Task: estimate the DD-PBE0 on HSE06 geometries result for the C_{O} defect in ZnO (charge -1, spin 1/2, about C1 symmetry, nucleus: Zn with 1 C at 1.95 Å and 3 O at 1.99 to 2.03 Å, 1.95 Å from the atom with the most spin) (remark: the isotropic part lacks core polarization).
Answer: isotropic ⁶⁷Zn hyperfine coupling a 42.4 MHz and axial ⁶⁷Zn hyperfine coupling b (A∥ = a + 2b) 6.32 MHz

Task: estimate the HSE06 result for a Va_{O}-Va_{Zn} pair in ZnGaInO4 (P2/m) (Ga and Zn ordered in rows, charge +1, spin 1/2, on the O site with 2 Ga and 2 Zn at a mean 1.99 Å, about C1 symmetry, nucleus: Zn with 4 O at 1.96 to 2.03 Å, 4.41 Å from the atom with the most spin) (remark: the isotropic part lacks core polarization).
Answer: isotropic ⁶⁷Zn hyperfine coupling a -2.82 MHz and axial ⁶⁷Zn hyperfine coupling b (A∥ = a + 2b) 0.38 MHz